Computed values

According to LAK on r²SCAN geometries, an In atom (bonded to 6 O at 2.11 to 2.31 Å) in amorphous InGaO_x (In/Ga = 2/1) (quenched structure 5, no defects) (remark: such values missed their lab check, which had only other elements; a learned potential made the glass) has a ¹¹⁵In nuclear quadrupole coupling constant (C_Q) of 167 MHz.

At the r2SCAN level, potassium diffusion by exchange with a vacancy in AlSc (#221) (on the Al sublattice, in a pair with one Al vacancy) (remark: not checked against measurements) shows an impurity–vacancy binding energy (positive if attractive) of 0.56 eV.

According to PBEsol, diffusion of the interstitial N along the Σ3 (111)[1-10] symmetric tilt grain boundary in CsCl-type IrAl (remark: not checked against measurements) has an energy change on moving the defect from bulk IrAl to the boundary (negative if energetically favourable) of -2.12 eV.

At the r2SCAN level, an O atom (bonded to 3 In and 1 Ga; 2.91 Å from the defect) at an O vacancy (charge 0; the missing O was bonded to 2 In and 1 Ga; nearest metals In at 1.7 Å, In at 1.9 Å, Ga at 2.6 Å, Ga at 3.1 Å and Ga at 3.4 Å) in non-crystalline In–Ga–Zn oxide with [In]:[Ga]:[Zn] = 3:2:1 (remark: not checked against measurements; a learned potential made the glass; with the core hole its sign may differ) shows an O 1s XPS binding energy shift (initial-state approximation) referenced to the mean of all O sites in the defect-free film of -0.31 eV and an O 1s binding energy shift in the initial-state approximation, relative to the same atom without the defect of -0.07 eV.

According to r²SCAN on r²SCAN+rVV10 geometries, a C atom (bonded to O and S, and to 2 Mo of the surface) of intact adsorbed COS on pristine molybdenum (110) substrate (coverage 0.89 × 10¹⁴ cm⁻²) (remark: partly dissociated, with a bond stretched by over 18%; at best metastable, as a reacted form is lower) has a net Bader charge of the carbon atom in the ground state of 0.10 e, a QTAIM charge of C in the presence of the core hole, including the hole's charge of -0.52 e and a Bader electron gain ΔN of the adsorbate in response to core ionization (overestimates the transferred charge) of 1.00.

According to r2SCAN, an O atom (bonded to 1 In, 2 Ga and 1 Zn; 2.80 Å from the defect) at an O vacancy holding one H (charge -1; as H on metal; the missing O was bonded to 2 Ga and 1 Zn; nearest metals Ga at 1.3 Å, Ga at 1.7 Å, Zn at 2.1 Å, Ga at 3.0 Å and Ga at 3.5 Å) in non-crystalline In–Ga–Zn oxide with [In]:[Ga]:[Zn] = 1:4:1 (remark: such values missed their lab check; a learned potential made the glass; metals trap two of the electrons, and in HSE06 such forms are almost never as stable as charge +1) has an electric quadrupole coupling constant C_Q of the O-17 nucleus of -4.40 MHz and an asymmetry parameter η of the electric field gradient tensor of 0.88.

According to HSE06, a hydrogen interstitial in rutile titanium dioxide (N↑ − N↓ equivalent to 0 μB at q = +1 and 1 μB at q = 0) (remark: depends on the cell's size) has a generalized coordinate change ΔQ, charge states +1/0 of 2.92 amu^½ Å and a peak atomic displacement for the +1/0 charge-state pair of 0.12 Å.

At the LAK on r²SCAN geometries level, Tl-doped GaAs (F-43m, 3.4×10²⁰ cm⁻³, 1.56% of Ga sites substituted) (periodically repeated neutral dopants, lattice constants fixed at the undoped r2SCAN values, no SOC) (remark: not checked against measurements) shows a conduction valley offset ΔE_L from the band edge (undoped host) of 0.271 eV and a shift of the L-point conduction band valley relative to E_C after doping of 0.000 eV.

According to LAK on r²SCAN geometries, Zn₂SnO₄ (P₄₁₂₂) with 3.12% H substitution for O (1.5×10²¹ cm⁻³) (ordered neutral dopants, site coordinated by 3 Zn + 1 Sn, undoped-host r2SCAN lattice, point symmetry 1, no SOC) (remark: the same calculation in HSE06 missed its lab check) has a calculated dopant-induced band-gap change ΔE_g between host-derived band edges of 0.271 eV.

According to LDA, Ru at the Σ13 (510)[001] symmetric tilt grain boundary in fcc Cu (substituting for Cu, 1.02 solute atoms per nm²) (remark: the functionals differ on the solute's moment) has a magnetic moment of the Ru impurity of 0.00 μ_B.

According to rev-vdW-DF2, the band of the symmetric C-H stretch of CH3 bonded to Si (3 modes per cell) at the reacting site after the step SiHMe3 → SiMe3* + H* on bare Ir(111) (1.0 nm² cell) (remark: not checked against measurements; the product may have lower forms) has an integrated IR absorption intensity per cell, polarised along the surface normal of 1.1 km/mol.

According to ωB97M-V//r²SCAN+rVV10, the ligand transfer F* + BBr3 → Br* + BFBr2, which hands Br to a top Hf atom (originally bonded to 6 F) on (100) HfF₄ surface (in-plane supercell area: 1.52 nm2) (remark: r2SCAN+rVV10 missed its lab check on barriers; a lower path may exist; a more strongly bound state lies off this path) has an overall barrier height with desorption, max(E_j − E_i) for state j after state i of 0.35 eV.

According to LDA on r²SCAN+rVV10 geometries, a substrate-free HfO₂ film with a thickness of 6 cation layers, cut parallel to the (111) plane of the polar Pca21 crystal (polar axis [001], (1×2) surface cell of 90 Å² with 2 × (OH⁻ adsorbed on the P+ surface, H⁺ on the P− surface) and 2 La_Hf + 1 V_O, dopants at the slab center) (remark: not checked against measurements) has a La dissolution energy from hexagonal-phase La₂O₃, with monoclinic HfO₂ as by-product of 0.548 eV per La.

At the rev-vdW-DF2 level, the reaction RhO(chd)* → Rh(chd)* + O* on Rh(100) (chd: 1,3-cyclohexadiene) (remark: this method puts whole depositions too far uphill) shows a surface reaction energy ΔE, each adsorbate in its own cell of -0.08 eV.

At the PBE0-D3(BJ)/SMD//B3LYP-D4 level, Si–H bond cleavage by water, assisted by aqueous NH₃, in Si(SiH₃)₂(OH)-H (a cluster model of Si) (3 additional explicit H₂O, etchant at 1 mol L⁻¹, alternative pathway (associative) rather than the lowest found) (remark: this method missed its lab check) shows a free energy of activation ΔG_act (25 °C, max. rise from reactants or any prior minimum) of 64.3 kJ mol⁻¹.

At the r²SCAN ΔSCF level, an O atom (neighbours Ga at 1.88 Å (which has 4 O), Ga at 1.93 Å (4 O), Ga at 1.95 Å (4 O); 2.36 Å from the defect) at an O vacancy holding one H (charge +1; as H on metal; the missing O was bonded to 2 In and 2 Ga; nearest metals Ga at 2.1 Å, In at 2.2 Å, Ga at 2.4 Å, In at 2.9 Å and In at 3.4 Å) in amorphous In-Ga oxide (In:Ga = 1:1) (remark: not checked against measurements; a learned potential made the glass; the structure isn't a minimum in HSE06; without the cell's charged background, about 0.2 eV higher per unit of positive charge) shows an O 1s BE shift vs. mean O BE of the defect-free film of 1.30 eV.

According to G0W0@ωB97X-D3(BJ)//ωB97X-D3(BJ), gaseous Ti(vinyl)Cl3 (name: trichloro(vinyl)titanium) (remark: not checked against measurements) has a binding energy of occupied level 1, counted from the highest, with levels of like energy grouped of 10.8 eV, a binding energy of occupied level 2, counted from the highest, with levels of like energy grouped of 11.0 eV, a binding energy of occupied level 3, counted from the highest, with levels of like energy grouped of 11.7 eV, a binding energy of occupied level 4, counted from the highest, with levels of like energy grouped of 12.2 eV, a binding energy of occupied level 5, counted from the highest, with levels of like energy grouped of 12.7 eV and a binding energy of occupied level 6, counted from the highest, with levels of like energy grouped of 13.2 eV.

At the HSE06 on r²SCAN geometries level, Ge (Fd-3m) with Zn on 3.12% of the Ge sites (1.4×10²¹ cm⁻³) (periodic array of neutral dopants, at the undoped r2SCAN lattice, no spin-orbit coupling, conduction band edge taken at L) (remark: this method missed its lab check; the mass is rough, as the band is strongly mixed) shows a hole effective mass from the plasma frequency of 0.354 m_0 and an unscreened Drude plasma energy of 3.26 eV.

According to HSE06 on r²SCAN geometries, SiGe (space group F-43m) doped with S to 1.5×10²¹ cm⁻³ (6.25% substitution of Si) (chemically ordered alloy, ordered neutral dopants, lattice constants fixed at pristine r2SCAN values, dopant site symmetry -43m, SOC neglected) (remark: not checked against measurements; another form is close in energy, and other methods may prefer it; its carriers are neither clearly free nor bound) has a calculated mean energy of the in-gap impurity band above the valence band maximum of 0.91 eV, a calculated onset of the in-gap impurity band (VBM set to zero) of 0.44 eV, a calculated E_max(in-gap impurity band) − E_v of 1.21 eV, a fractional occupation of the impurity band in the band gap of 100 %, a S-projected weight of the in-gap impurity band of 11 % and an in-gap IB weight on the NN atoms of S of 38 %.

According to LAK on r²SCAN geometries, an In atom (bonded to 5 O at 2.06 to 2.43 Å) in amorphous In-Zn oxide (In:Zn = 1:5) (defect-free, quenched sample 4) (remark: such values missed their lab check, which had only other elements; a learned potential made the glass; the sign means little, as η is near 1) has a ¹¹⁵In nuclear quadrupole coupling constant (C_Q) of 241 MHz.

At the ωB97X-D3(BJ) level, the TS of the ligand exchange WO(CH₃)₂F₂(g) + Al(CH₃)₃(g) → WO(CH₃)₃F(g) + Al(CH₃)₂F(g) (step 2 of the 2-step singlet mechanism) shows a W–F distance (bond broken in the reaction) of 2.47 Å, a MBO(W–F) for the bond broken during the reaction of 0.16, an Al–C distance (bond broken in the reaction) of 2.94 Å, a MBO(Al–C) for the bond broken during the reaction of 0.10, a separation of the tungsten and carbon atoms between which the reaction forms a bond of 2.18 Å and a Mayer bond index of the W-C bond that the reaction creates of 0.97.

According to rev-vdW-DF2, the SiH₄* → SiH₃* + H* step on a CoSi(100) slab with Co/Si termination and 1.3 iPr-amd per nm² already adsorbed (1.56 nm² cell, iPr-amd: N,N'-diisopropylacetamidinate) (remark: this method missed its lab check on clean surfaces' barriers; it may split as it lands; the saddle has no imaginary mode on a rigid slab; the saddle is mainly another motion than the bond's breaking) has an activation energy (E_a) relative to the adsorbed reactant state of 0.05 eV.

At the PBEsol at r²SCAN's lattice level, the nitrogen–vacancy complex (N_O–V_Zn) in ZnO (zinc oxide) (charge +1, C1 symmetry, local vibrational mode: the 2nd highest of 3, in a phonon gap) (remark: its lab check passed, but had no case like this; the defect's name may not fit its relaxed structure) shows a harm. freq. of 356 cm-1.

According to ωB97M-V/SMD//B3LYP-D4, the aqueous cleavage of the Si-O bond of SiF3-OAl(OH)3⁻ (a cluster model of a silicate of Al) by HF with H3O⁺ (with 3 extra water molecules treated explicitly, 1 mol L⁻¹ preassembled etchant, via an associative pathway) (remark: this method missed its lab check; the metal has fewer neighbors than in many solids, so may react far more easily than its film; the metal may hold too few waters; forms with a further bridge, which can be much lower, were left out) has a free energy of activation ΔG_act (25 °C, max. rise from reactants or any prior minimum) of 41.5 kJ mol⁻¹ and a log10(k_Eyring/s⁻¹) per bond at 25 °C with 1 mol/L pre-associated etchant of 5.5.